Simulation summary

Formula; Symmetry; System; Functional; Remark; Result
wurtzite gallium nitride; P63mc; Zn-for-Ga substitution, net spin 1 μB at charge 0 and 0 μB at charge -1; HSE06; such values missed their lab check; "effective harmonic phonon energy of the q = 0 potential energy curve in the 0/-1 configuration coordinate diagram 25 meV; E(q = -1, Req of q = 0) − E(q = -1, Req of q = -1) 0.45 eV; Huang–Rhys factor in charge state -1, starting from the geometry of charge state 0 9.5; effective harmonic phonon energy of the q = -1 potential energy curve in the 0/-1 configuration coordinate diagram 39 meV; spectral width of the emission at T = 0 K (e⁻ capture, initial q = 0) 0.40 eV"
monoclinic hafnium oxide; -; Li-for-Hf substitution, net spin 0 μB at charge -1 and 1 μB at charge -2, in a metastable form at charge -2; HSE06; "one charge is never the lowest (negative U); one vibration describes it poorly; such values missed their lab check"; "effective harmonic phonon energy of the q = -1 potential energy curve in the -1/-2 configuration coordinate diagram 94 meV; Huang–Rhys factor in charge state -2, starting from the geometry of charge state -1 110; effective harmonic phonon energy of the q = -2 potential energy curve in the -1/-2 configuration coordinate diagram 35 meV"
beta-silicon nitride; -; Zn-for-Si substitution, net spin 2 μB at charge 0 and 1 μB at charge -1; DD-r2SCAN; such values missed their lab check; "effective harmonic phonon energy of the q = 0 potential energy curve in the 0/-1 configuration coordinate diagram 57 meV; E(q = -1, Req of q = 0) − E(q = -1, Req of q = -1) 0.89 eV; Huang–Rhys factor in charge state -1, starting from the geometry of charge state 0 12; effective harmonic phonon energy of the q = -1 potential energy curve in the 0/-1 configuration coordinate diagram 66 meV; spectral width of the emission at T = 0 K (e⁻ capture, initial q = 0) 0.63 eV"
ZB indium phosphide; -; Li-for-In substitution, net spin 1 μB at charge -1 and 0 μB at charge -2; DD-r2SCAN; such values missed their lab check; "effective harmonic phonon energy of the q = -1 potential energy curve in the -1/-2 configuration coordinate diagram 8 meV; E(q = -2, Req of q = -1) − E(q = -2, Req of q = -2) 0.20 eV; Huang–Rhys factor in charge state -2, starting from the geometry of charge state -1 11; effective harmonic phonon energy of the q = -2 potential energy curve in the -1/-2 configuration coordinate diagram 17 meV; spectral width of the emission at T = 0 K (e⁻ capture, initial q = -1) 0.19 eV"
α-quartz silica; P3221; Au-for-Si substitution, net spin 2 μB at charge +1 and 1 μB at charge 0; r2SCAN; "one vibration describes it poorly; such values missed their lab check"; "effective harmonic phonon energy of the q = +1 potential energy curve in the +1/0 configuration coordinate diagram 15 meV; Huang–Rhys factor in charge state 0, starting from the geometry of charge state +1 22; effective harmonic phonon energy of the q = 0 potential energy curve in the +1/0 configuration coordinate diagram 19 meV"
monoclinic zirconia; -; Co-for-Zr substitution, net spin 4 μB at charge +1 and 5 μB at charge 0; r2SCAN; "the same atoms are lower as another defect; the spin is unsure; such values missed their lab check"; "effective harmonic phonon energy of the q = +1 potential energy curve in the +1/0 configuration coordinate diagram 27 meV; E(q = 0, Req of q = +1) − E(q = 0, Req of q = 0) 1.27 eV; Huang–Rhys factor in charge state 0, starting from the geometry of charge state +1 36; effective harmonic phonon energy of the q = 0 potential energy curve in the +1/0 configuration coordinate diagram 30 meV; spectral width of the emission at T = 0 K (e⁻ capture, initial q = +1) 0.49 eV"
InGaZnO4 (IGZO); P2/m; complex formed by an interstitial F atom and an interstitial H atom, with its cations ordered, net spin 2 μB at charge +2 and 1 μB at charge +1; HISS; "the same atoms are lower as another defect; such values missed their lab check"; "effective harmonic phonon energy of the q = +2 potential energy curve in the +2/+1 configuration coordinate diagram 31 meV; E(q = +1, Req of q = +2) − E(q = +1, Req of q = +1) 1.38 eV; Huang–Rhys factor in charge state +1, starting from the geometry of charge state +2 39; effective harmonic phonon energy of the q = +1 potential energy curve in the +2/+1 configuration coordinate diagram 31 meV; spectral width of the emission at T = 0 K (e⁻ capture, initial q = +2) 0.53 eV"
ordered Hf0.5Zr0.5O2; Pc; Cu-for-Hf substitution, net spin 3 μB at charge +2 and 4 μB at charge +1, in a metastable form at charge +2; r2SCAN; "the same atoms are lower as another defect; may be a broken-symmetry spin state; one charge is never the lowest (negative U); the spin is unsure; one charge would lose its carrier to a band; such values missed their lab check"; "effective harmonic phonon energy of the q = +2 potential energy curve in the +2/+1 configuration coordinate diagram 18 meV; E(q = +1, Req of q = +2) − E(q = +1, Req of q = +1) 0.51 eV; Huang–Rhys factor in charge state +1, starting from the geometry of charge state +2 11; effective harmonic phonon energy of the q = +1 potential energy curve in the +2/+1 configuration coordinate diagram 30 meV; spectral width of the emission at T = 0 K (e⁻ capture, initial q = +2) 0.38 eV"